We ran PBEsol ΔSCF on r2SCAN geometries on a C atom (bonded to 6 Ti at 2.01 to 2.16 Å; 4.1 Å from the defect's centre; 2.0 Å into the electrode from the electrode's outer plane) at F on C's site (2.1 Å into the electrode from the electrode's outer plane) in a stack of Ti3AlC(001)/monoclinic HfO2(001)/Ti3AlC(001) (remark: atoms' shifts narrowly missed their lab check; one small model of the interface; includes a wider rearrangement of the stack; the stack's own moments are left out) and found that its C 1s XPS peak position in binding energy (E_F = 0, calibrated to one measured peak) is 282.44 eV, its C 1s CLS vs. the average BE in the defect-free electrode interior is 0.10 eV, its ΔE_init(C 1s) relative to the mean binding energy inside the electrode of the defect-free cell is 0.11 eV and its core-hole relaxation part of the C 1s chemical shift with respect to the average line inside the electrode in the pristine structure is -0.01 eV.
We ran HSE on Al_{Sn}–In_{Sn} in rutile tin dioxide (net charge -1, electron spin 1/2, roughly Cs local symmetry) and found that its net unpaired spin on all aluminum atoms combined is -0.01 electrons, its net unpaired spin on all indium atoms combined is 0.00 electrons, its net unpaired spin on all oxygen atoms combined is 1.02 electrons and its net unpaired spin on all tin atoms combined is -0.01 electrons.
When Zr(CH3O)(MeCp) adsorbed on Si-terminated ZrSi2(021) (axes c < a < b) is calculated with r2SCAN+rVV10//rev-vdW-DF2 (remark: the same calculation in rev-vdW-DF2 missed its lab check), the E_f (vs. Zr(s), CH4(g), H2O(g), H2(g)) is 3.55 eV.
When substitutional Ga on the As site near the interface of Al2O3 on cation-terminated In0.5Ga0.5As(001) (8.0 Å deep in In0.5Ga0.5As, measured from interface 1 (upper cation-terminated (001) face of In0.5Ga0.5As against Al2O3), 2 Ga + 2 In neighbours) is calculated with HSE (remark: one site in one model; one charge is only metastable; this method missed its lab check; includes rebonding), the E_T,vert(+1→0) − E_V(In0.5Ga0.5As) is 0.16 eV, the relaxation energy after the vertical transition from charge +1 to 0 is 0.25 eV and the mass-weighted structural difference between the equilibrium geometries in charge states +1 and 0 is 5.5 amu^½ Å.
We ran r2SCAN+rVV10 on a single Ga adatom on Ru(0001) (remark: this method missed its lab check on metal adatoms) and found that its energy of adsorption from the free atom (negative for stable adsorption) is -3.937 eV.
When the cleavage of the Ta–O bond by aqueous OH⁻ in the TaO(OH)2-OTaO(OH)2 cluster model of Ta2O5 (2 extra explicit H2O, [etchant] = 1 M, hydrolysis pathway) is calculated with PBE0-D3(BJ)/SMD//B3LYP-D4 (remark: this method missed its lab check; in ωB97M-V/SMD it lies below a neighboring minimum, so is no barrier from that side; includes the metal's uptake of water; the metal may hold too few waters; forms with a further bridge, which can be much lower, were left out), the ΔG_TS (relative to separated reactants, Ta-O breaking, H transfer, T = 25 °C) is -61.4 kJ/mol.
We ran PBEsol on HSE06 geometries on an O vacancy (charge 0; 1.0 Å into the amorphous SiO2 from the SiO2/HfO2 interface nearest the channel's upper face; nearest its centre are Si at 1.4 Å, Hf at 2.2 Å and O at 2.5 Å) in a stack of HfO2/SiO2 on Si(110) (remark: atoms' shifts narrowly missed their lab check; one small model of the interface) and found that its defect-induced O 1s XPS binding energy shift in the initial-state approximation for the one atom of the higher-valued of 2 types located 2.6 Å from the center of the defect is -0.21 eV, its change in initial-state O 1s binding energy caused by the defect at one atom 2.8 Å from its centre is 0.08 eV, its defect-induced O 1s XPS binding energy shift in the initial-state approximation for the one atom of the lower-valued of 2 types located 2.9 Å from the center of the defect is 0.02 eV, its defect-induced O 1s XPS binding energy shift in the initial-state approximation for the one atom of the higher-valued of 2 types located 2.9 Å from the center of the defect is 0.10 eV, its change in initial-state O 1s binding energy caused by the defect at one atom 3.2 Å from its centre is -0.05 eV and its change in initial-state O 1s binding energy caused by the defect at one atom 3.8 Å from its centre is 0.02 eV.
When the band of the antisymmetric deformation of CH3 bonded to Si (6 modes per cell) at the reacting site after the step SiMe3(NMe2) → SiMe3* + NMe2* on uncovered GaN(10-10) (1.0 nm² per periodic cell) is calculated with GGA-PBEsol (remark: not checked against measurements; the product may have lower forms; rough, from few k-points), the IR intensity per cell summed over both in-plane directions is 7.0 km/mol.
When an S vacancy near the interface of amorphous Al2O3 on monolayer MoS2 (1.5 Å into the monolayer MoS2 from interface 1) is calculated with HISS (remark: one site in one model; a broken-symmetry spin state; the same calculation in HSE06 missed its lab check), the ε(0/-1) − E_VBM (monolayer MoS2) is 1.14 eV and the ε(-1/-2) − E_VBM (monolayer MoS2) is 1.97 eV.
When a Pt_{W} center in WC (tungsten carbide) in #187 is calculated with r²SCAN, the partial charge on platinum from Bader analysis is 0.04 e, the Pt magnetic moment is 0 Bohr magnetons, the relaxation volume ΔV_rel is 0.8 Å3, the minimum Pt-C distance is 2.28 Å and the minimum Pt-W distance is 2.83 Å.
We ran RPBE//rev-vdW-DF2 on the decomposition step of surface-bound cyclic CH2CH2CH2CH2CH2CH2 to cyclic CH2CH2CH2CH2CH2CH plus adsorbed H on Pt(111) (remark: the reactant is unbound in this method, so this means little) and found that its reaction barrier measured from the adsorbed reactant is 0.92 eV.
We ran r2SCAN+rVV10 on the band of the bend of OH bonded to Si (the lower in wavenumber of 2 such; 3 modes per cell) at the reacting site after the step In-O-H* + HfCl4 → In-O-HfCl3* + HCl (earlier: InMe3 binds at O-H and loses Me as CH4, then H2O replaces the grafted group's Me with OH, releasing CH4 (twice)) on α-cristobalite SiO2(101) surface with 4.9 single silanol groups per nm² (1.6 nm² per periodic cell) (remark: such values missed their lab check in r2SCAN+rVV10; the product may have lower forms) and found that its ν̃_harm of the band's lowest-wavenumber component is 857 1/cm and its highest harmonic frequency in the band is 876 1/cm.
When gaseous NEt2 (name: diethylaminyl radical) is calculated with binary-encounter-Bethe (BEB) theory on Hartree-Fock orbitals with an ωB97M-V threshold (remark: not checked against measurements), the electron-impact total ionization cross section (TICS) at 12 eV is 0.284 Å².
When dissociation of adsorbed Si2H6 into 2 SiH3* on Si-terminated tetragonal WSi2(112) precovered with 16.9 F atoms nm⁻² (slab cell with a surface area of 1.24 nm²) is calculated with r2SCAN+rVV10//rev-vdW-DF2 (remark: not checked against measurements; the surface itself rearranges; the layer rearranges into a lower form than its reference; the layer rearranges into a higher form than its reference, and a lower one may exist; the layer has a lower arrangement that the search missed; may include a further rebuilding of the surface), the reaction energy with each species adsorbed separately is 0.73 eV.
When an As dangling bond (backed by three Ga) with added H near the interface of HfO2 on GaAs(110) (1.1 Å into the GaAs from interface 2, the lower (110) face of GaAs against HfO2) is calculated with HSE (remark: one site in one model; a lower structure may be missing; not checked against measurements), the E_pass (vs. H2 molecules, E_F at GaAs midgap, exothermic if negative) is -0.23 eV.
We ran HSE06 on r2SCAN geometries on a Zn atom (bonded to 5 O; 3.18 Å from the defect) at an O vacancy (charge +2; the missing O was bonded to 2 In and 2 Zn; nearest metals Zn at 2.3 Å, Zn at 2.3 Å, In at 2.7 Å, In at 3.0 Å and Zn at 3.0 Å) in indium zinc oxide (amorphous, 1 In per 2 Zn) (remark: such values missed their lab check; a learned potential made the glass) and found that its QCC C_Q for Zn-67 is 18.8 MHz.
When the reaction Ge-O + HBr → Ge-Br + H-O of one molecule with one Ge-O bond in GeO2 with an amorphous structure (for one representative 1.76 Å Ge–O bond, attacked Ge coordinated by 4 O, leaving O by 2 Ge, Ge–O–Ge angle 116°) is calculated with r2SCAN+rVV10 (remark: a learned potential made the glass; the attacked bond doesn't fully break), the calculated Γ–Γ gap of the periodic cell in the product configuration is 3.04 eV.
When the reaction Mo((CH3)3CN)2(N(CH3)2)2* + O* → Mo(CH3C(CH2)(CH3)N)((CH3)3CN)(N(CH3)2)2* + OH* on Mo(321) precovered with 7.8 O per nm² (slab cell with a surface area of 1.67 nm²) is calculated with optB88-vdW//rev-vdW-DF2 (remark: the same calculation in rev-vdW-DF2 missed its lab check on clean surfaces' barriers; the layer rearranges into a higher form than its reference, and a lower one may exist; it may split as it lands), the ΔE‡ from the separately adsorbed reactants is 1.50 eV.
When the reaction O2 → O* + O* (dissociative adsorption) on uncovered Cu(111) surface (in-plane supercell area 0.88 nm²) is calculated with r2SCAN+rVV10 (remark: this method missed its lab check on barriers), the E_a from the adsorbed state is 0.11 eV, the transition state energy with respect to the isolated reactants is -0.97 eV and the reverse activation barrier E_a(rev) is 2.44 eV.
When solute Pd atoms in ZrB2 (zirconium diboride) in #191 (element-rich limits at μ_i = μ_i(pure element) or where a vacancy formation energy reaches zero, other compounds neglected) is calculated with PBEsol on r2SCAN geometries (remark: the same calculation in r2SCAN missed its lab check; may not be converged with the cell's size; this route is in doubt), the activation energy for Zr-vacancy-mediated diffusion at equilibrium under Zr-rich conditions, referenced to the most stable site is 12.81 eV and the equilibrium activation energy Q for diffusion via Zr vacancies in the B-rich limit, measured from its lowest-energy site is 6.84 eV.
We ran optB88-vdW//rev-vdW-DF2 on the surface reaction Si3H8(ads) → SiH3SiH2SiH2(ads) + H(ads) on Ni/Si-terminated NiSi(111) initially covered with 6.9 Cl adatoms per nm² (slab cell with a surface area of 1.16 nm²) (remark: the same calculation in rev-vdW-DF2 missed its lab check on clean surfaces' barriers; any barrier to entering the layer is left out) and found that its apparent activation energy relative to the gas-phase reactant is -0.18 eV.
When single layer PbGeS2 of SnS type (upper: Ge and S, lower: Pb and S) (in a form that is relaxed from a start with the two planes slid opposite ways, and the metals close together between the chalcogens, on the polar form's lattice) is calculated with r2SCAN+rVV10 (remark: not checked against measurements), the ΔE vs. the polar structure is 355.21 meV per 4-atom cell.
When an O atom (bonded to 2 In and 1 Ga at 1.87 to 2.15 Å) in a-In–Ga–Zn–O with cation ratio In:Ga:Zn = 2:3:1 (defect-free, melt-quenched sample 6) is calculated with LAK on r2SCAN geometries (remark: such values missed their lab check; a learned potential made the glass), the ¹⁷O C_Q is 6.43 MHz.
When Ga_{Hf}–V_{O} in ordered Hf0.5Zr0.5O2 in #7 (polar orthorhombic phase, alternating Hf/Zr (001) layers, charge state 0, S = 1/2, O site coordinated by 2 Hf and 1 Zr (average distance 2.11 Å), approximately C1 symmetry) is calculated with PBEsol on HSE06 geometries (remark: this charge is never the stable one), the net unpaired spin on all gallium atoms combined is 0.38 electrons, the net unpaired spin on all hafnium atoms combined is 0.07 electrons, the net unpaired spin on all oxygen atoms combined is 0.42 electrons and the net unpaired spin on all zirconium atoms combined is 0.12 electrons.